At the GGA-PBEsol level, GaZnAu₄Ce (I-4m2) shows a spin polarisation of the electronic states near the Fermi level of 41.09 %, a maximum site-projected spin moment of 0.499 μB, a Hill-averaged shear modulus GH of 31.57 GPa, an E_Hill of 87.29 GPa, a maximum zone-centre phonon frequency ω_max of the modelled cell of 203.1 cm^-1 and a polycrystalline Poisson's ratio ν (Hill average) of 0.383.

According to DFT-LDA, Lu substituting for V in B2 VRu (Pm-3m) (12.5% Lu) (remark: doubtful) has a spin polarisation of the electronic states near the Fermi level of 12.80 %, a total spin moment ms of the cell of 2.406 μB and a maximum site-projected spin moment of 0.425 μB.

At the GGA-PBEsol level, a neutral vacancy on the Gd sublattice (V(Gd)) in SnGdO (P4/nmm) (simulation box of 24 atoms) shows a spin polarisation of the electronic states near the Fermi level of -3.92 %, a total spin moment ms of the cell of 48.24 μB and a maximum site-projected spin moment of 6.806 μB.

According to r2SCAN+rVV10, the (110) surface of Sc5CoAg4 (P4/mmm) (4.6 Å film) (remark: doubtful) has a spin polarisation of the electronic states near the Fermi level of -10.43 %.